GFN1-xTB (tight binding) run on BAl3P3As (space group Pm) finished: Debye temperature (elastic) = 462.8 K
DFT-PBEsol run on BaSr2La4O9 (space group R3) finished: Debye temperature (elastic) = 287.8 K
DFT-PBEsol run on Os2O5 (space group C2/m) finished: Debye temperature (elastic) = 359.3 K
DFT-PBEsol run on orthorhombic YNbO₄ (space group Cmc2₁) finished: Debye temperature (elastic) = 499.5 K
PET-OMat-S (machine-learned potential) run on monoclinic InAlGa₂Sb₃As (space group Pm) finished: Debye temperature (elastic) = 235.1 K
DFT-PBEsol run on tetragonal Li₂GaBTe₄ (space group I4̄) finished: Debye temperature (elastic) = 197.9 K
DFT-PBEsol run on Ag2Ga2SeTe3 (space group C2) finished: Debye temperature (elastic) = 191.2 K
DFT-PBEsol run on rhombohedral CuGeAsTe (space group R3m) finished: Debye temperature (elastic) = 208.4 K
DFT-PBEsol run on monoclinic La₄Cr₄SeS (space group C2/m) (remark: not the ground state; doubtful) finished: Debye temperature (elastic) = 274.2 K
DFT-PBEsol run on tetragonal RbK₂TeF (space group P4/mmm) finished: Debye temperature (elastic) = 214.6 K
DFT-PBEsol run on hexagonal FrScS₂ (space group P6₃/mmc) finished: Debye temperature (elastic) = 266.7 K
DFT-PBEsol run on trigonal MgSnTe₂ (space group P3m1) finished: Debye temperature (elastic) = 158.4 K
hybrid DFT (HSE06) run on Ca2HfZrSb4 (space group P2/m) finished: Debye temperature (elastic) = 254.8 K
PET-OMat-S (machine-learned potential) run on monoclinic Sc₄AlGa₃ (space group Cm) finished: Debye temperature (elastic) = 327.6 K
DFT-PBEsol run on MgGa2O3Se (space group P1) finished: Debye temperature (elastic) = 356.7 K
PET-OMAD-S (machine-learned potential) run on monoclinic Ge₃C (space group C2/m) finished: Debye temperature (elastic) = 419.4 K